First-principles data

one-shot HSE06 on r²SCAN+rVV10 orbitals and geometries run on a free-standing (112) film of 8 cation layers cut from tetragonal (P42/nmc) HfO2, indexed on a 3.6 × 3.6 × 5.2 Å cell, with 2 × (O replaced by 2 F) on each face per 36 Å² cell (remark: not checked against measurements; it may have no barrier to the lower form; only metastable; the k-mesh can miss a band edge) finished: depth of the valence band maximum below the higher of the two surface vacuum levels = 10.36 eV, lower of the two faces' vacuum levels minus the valence band edge energy = 10.33 eV, electron affinity (EA) at the higher-vacuum-level face = 3.66 eV, electron affinity relative to the lower of the film's two vacuum levels = 3.63 eV, calculated bandgap (counting any surface states) = 6.70 eV
one-shot HSE06 on r²SCAN+rVV10 orbitals and geometries run on a free-standing (111) film of 5 cation layers cut from cubic P-43m ZrO2, at +1.5% biaxial strain, bare, held to its symmetry (remark: not checked against measurements; keeps its phase only while its symmetry is held; the k-mesh can miss a band edge) finished: depth of the valence band maximum below the higher of the two surface vacuum levels = 7.59 eV, lower of the two faces' vacuum levels minus the valence band edge energy = 7.51 eV, electron affinity (EA) at the higher-vacuum-level face = 2.33 eV, electron affinity relative to the lower of the film's two vacuum levels = 2.24 eV, calculated bandgap (counting any surface states) = 5.26 eV
one-shot HSE06 on r²SCAN+rVV10 orbitals and geometries run on slab model of the tetragonal HfO2 (101) surface (P42/nmc, free-standing, 6 cation layers), indexing cell: 3.6 × 3.6 × 5.2 Å, surfaces: bare, defects per 45 Å² cell: 2 Y_Hf and 1 V_O, dopant position: outermost cation layer (remark: not checked against measurements; the doped film is only metastable; the k-mesh can miss a band edge) finished: E_vac − E_VBM at the surface closest to the dopants = 7.71 eV, ionisation potential of the surface furthest from the dopants = 7.82 eV, dopant-side electron affinity = 1.99 eV, depth of the conduction band minimum below the vacuum level of the far face = 2.11 eV, calculated bandgap (counting any surface states) = 5.72 eV
one-shot HSE06 on r²SCAN+rVV10 orbitals and geometries run on free-standing (011) slab of polar orthorhombic (Pca21) Hf0.5Zr0.5O2 with 8 cation layers, polar axis along c, alternating Hf and Zr planes, 4 H2O adsorbed per 37 Å² surface cell on each side (remark: not checked against measurements; some molecules are loosely bound and turn easily; sensitive to the arrangement of H; the k-mesh can miss a band edge) finished: ionisation energy E_I on the P+ side = 4.90 eV, VBM depth below the vacuum level of the negative polar face = 6.78 eV, depth of the conduction band minimum below the vacuum level of the positive polar face = 0.47 eV, electron affinity (negative polarization face) = 2.35 eV, calculated bandgap (counting any surface states) = 4.43 eV
one-shot HSE06 on r²SCAN+rVV10 orbitals and geometries run on (-201)-oriented freestanding β-Ga2O3 (C2/m) film 6 cation layers thick, indexed on a 12.2 × 3.0 × 5.8 Å cell, 2×1 cell, with 1 × (3 O replaced by 2 N) on each face per 45 Å² cell (remark: this method missed its lab check; the k-mesh can miss a band edge) finished: ionisation potential from the bulk valence band maximum averaged over the two faces = 8.39 eV
one-shot HSE06 on r²SCAN+rVV10 orbitals and geometries run on a free-standing (100) film of 6 cation layers cut from polar orthorhombic (Pca21) Hf0.5Zr0.5O2, polar axis c, Hf and Zr in alternate planes, 1×2 cell, bare, doped with 1 Sr for Hf and 1 O vacancy per 51 Å² cell, dopants in the middle layers (remark: not checked against measurements; the k-mesh can miss a band edge) finished: ionisation energy (face with the higher vacuum level before doping) = 8.00 eV, ionisation energy (face with the lower vacuum level before doping) = 8.42 eV, electron affinity (face with the higher vacuum level before doping) = 2.93 eV, electron affinity (face with the lower vacuum level before doping) = 3.35 eV, calculated bandgap (counting any surface states) = 5.07 eV
r²SCAN+rVV10 run on freestanding (100)-oriented brookite (Pbca) TiO2 film 6 cation layers thick, O exchanged for NH on both surfaces at 1 per 28 Å² each, indexed to lattice parameters 9.2, 5.4 and 5.1 Å (remark: not checked against measurements; sensitive to the arrangement of H; the k-mesh can miss a band edge) finished: VBM depth below the mean vacuum level of the two faces = 6.47 eV, average electron affinity (EA) of the top and bottom surfaces = 4.33 eV, calculated bandgap (counting any surface states) = 2.15 eV